Simulation summary

Ag5 P2 Se8 Sn1 (space group #1), middle pair by mBEEF (remark: doubtful: it includes the strain energy of another functional's geometry) -> E_int of the pair (< 0 for attraction) -0.390 eV
TaNb3Ru4 (space group P4/mmm), (110) surface, 6.4 Å film by HSE06 -> computed E_g 0.00 eV
Al2 Co1 Cu1 (space group #225), copper-site lithium (LiCu), 1 in 8 by BEEF-vdW -> substitution energy -0.02 eV
Nb3 Pt2 V3(10-10) surface (space group #155), 6.1 Å film by r2SCAN -> electronic density of states near the Fermi level (within about 0.2 eV) 1.172 states/eV per atom
O3 Pt1 Sr1(10-11) surface (space group #148), 9.2 Å film by HSE06 -> conduction band minimum below the vacuum level 4.38 eV
Al1 Cu2 In1 Te4(100) surface (space group #121), 15.2 Å film by PBEsol -> valence band maximum below the vacuum level 4.46 eV
Cu1 Ni2 Sb1, (110)-cut slab, about 10 Å thick, with Au for the outermost Cu by HSE06 -> computed E_g 0.00 eV
RuFeIrSi (space group F-43m) by PBEsol -> electronic density of states near the Fermi level (within about 0.2 eV) 0.692 states/eV per atom, average v_F 2.715 10⁵ m/s, spin polarization ratio near the Fermi energy -53.66 %, Hill shear modulus 108.0 GPa, Hill-averaged Young's modulus 286.4 GPa, c11 399.2 GPa
β-MgMoO4 (space group C2/m), Mn substituting for Mg (site 2 of 2), 1 in 8 by r2SCAN+rVV10 -> net spin magnetization integrated over the cell 5 μ_B, maximum atom-resolved spin moment 4.221 μ_B
Al1 Co1 Ir1 Ta1 (space group #99), tantalum-site niobium (NbTa), 1 in 8 by PET-OMat-S (machine-learned potential) -> substitution energy 0.14 eV
C15 TaCo2 (space group Fd-3m), Al substituting for Co, 1 in 16 by PET-OMat-S (machine-learned potential) -> substitution energy -0.71 eV
Hf1 K2 O6 Ta1 (space group #225), neutral vacant potassium site (VK), 40-atom cell, from the pure elements by PBEsol -> E_f 4.73 eV
Ag2 Cu1 P1 S4(100) surface (space group #82), 13.8 Å film by PBEsol -> computed smallest valence-to-conduction band gap at the same k-point 1.543 eV
Cd1 Sn1 Te4 Zn2(100) surface (space group #82), 16.3 Å film by r2SCAN+rVV10 -> valence band maximum below the vacuum level 5.29 eV
Fe1 Li1 O8 W2 (space group #15), iron-site nickel (NiFe), 1 in 4 by r2SCAN (remark: not the ground state) -> maximum atom-resolved spin moment 4.023 μ_B
kesterite-type CZTS, copper-site gallium (GaCu) (site 1 of 2), 1 in 10 by BEEF-vdW -> substitution energy 0.68 eV
TaNb3S8 (space group R-3m) by HSE06+D3(BJ) (remark: doubtful: it includes the strain energy of another functional's geometry) -> heat of formation -1.20 eV/atom
Pd12 V1 Y3 (space group #123), neutral vacant palladium site (Va_Pd) (site 5 of 5), 32-atom cell by r2SCAN+SOC -> electronic density of states near the Fermi level (within about 0.4 eV) 0.471 states/eV per atom
Al2 Co3 Mg1(110) surface (space group #123), 4.0 Å film by r2SCAN -> electronic density of states near the Fermi level (within about 0.2 eV) 0.668 states/eV per atom, spin polarization ratio near the Fermi energy -52.57 %, maximum atom-resolved spin moment 1.696 μ_B
CoSn2 (space group I4/mcm), Sb substituting for Sn, 6.25% Sb by PBEsol -> electronic density of states near the Fermi level (within about 0.4 eV) 0.537 states/eV per atom
Ag2 Ca1 In1 (space group #194) by SevenNet-l3i5 (machine-learned potential) -> heat of formation -0.33 eV/atom
Hf1 N1 Nb2(100) surface (space group #129), 4.9 Å film by mBEEF -> electronic density of states near the Fermi level (within about 0.2 eV) 0.719 states/eV per atom
Pd4 Pt4 Zn1 (space group #139) by PET-OMat-S (machine-learned potential) (remark: without LO-TO splitting) -> highest-frequency Γ mode without LO–TO splitting 180 cm⁻¹
Cd2 Mg2 S1 Se3 (space group #8) by HSE06 -> computed E_g 2.27 eV